orthorhombic Ga$_{5}$Ni$_{3}$Ca$_{2}$ (Ibam) / DFT (r2SCAN) / saturation magnetic polarisation J$_{s}$: 0.007 T / spin polarisation at the Fermi level: 3 %
tetragonal FeMn$_{3}$Ti$_{4}$ (P4/mmm) / DFT (r2SCAN) / saturation magnetic polarisation J$_{s}$: 0.30 T / spin polarisation at the Fermi level: -70 %
Cs2RbZnF6 (Fm-3m) / DFT (r2SCAN) / saturation magnetic polarisation J$_{s}$: 0.061 T / spin polarisation at the Fermi level: -100 %
CdAmTiSbO7 (Imma) / DFT (r2SCAN) / saturation magnetic polarisation J$_{s}$: 0.51 T
monoclinic NpCu$_{2}$Cl$_{6}$ (P2$_{1}$/c) / r2SCAN+rVV10 / saturation magnetic polarisation J$_{s}$: 0.16 T
orthorhombic Ni$_{9}$Sr$_{2}$Ge (Cmmm) / DFT (r2SCAN) / saturation magnetic polarisation J$_{s}$: 0.20 T / spin polarisation at the Fermi level: -48 %
Sc10Bi3Sb3 (P-62m) / DFT (r2SCAN) / saturation magnetic polarisation J$_{s}$: 0.090 T / spin polarisation at the Fermi level: 4 %
monoclinic FeCuY$_{2}$O$_{6}$ (P2$_{1}$/c) / r2SCAN+U / saturation magnetic polarisation J$_{s}$: 0.32 T
triclinic C$_{30}$H$_{34}$Co$_{2}$N$_{4}$O$_{8}$ (P-1) / r2SCAN+rVV10 / saturation magnetic polarisation J$_{s}$: 0.10 T
triclinic AlPbAg$_{2}$F$_{8}$ (P-1) / DFT (r2SCAN) / saturation magnetic polarisation J$_{s}$: 0.068 T
Co21B6Sb2 (Fm-3m) / DFT (r2SCAN) / saturation magnetic polarisation J$_{s}$: 1.00 T / spin polarisation at the Fermi level: -40 %
tetragonal RuCo$_{2}$Hf$_{3}$ (P4/mmm) / DFT (r2SCAN) / saturation magnetic polarisation J$_{s}$: 0.24 T / spin polarisation at the Fermi level: 54 %
triclinic Pt$_{4}$Ni$_{7}$Nb (P-1) / DFT (r2SCAN) / saturation magnetic polarisation J$_{s}$: 0.35 T / spin polarisation at the Fermi level: -51 %
hexagonal Be$_{3}$EuO$_{4}$ (P-62c) / DFT (r2SCAN) / saturation magnetic polarisation J$_{s}$: 1.01 T
monoclinic Zn$_{3}$Ni$_{6}$Mn (P2$_{1}$/m) / DFT (r2SCAN) / saturation magnetic polarisation J$_{s}$: 0.58 T / spin polarisation at the Fermi level: -30 %
monoclinic Yb$_{6}$Cl$_{13}$ (C2/c) / DFT (r2SCAN) / saturation magnetic polarisation J$_{s}$: 0.025 T / spin polarisation at the Fermi level: -100 %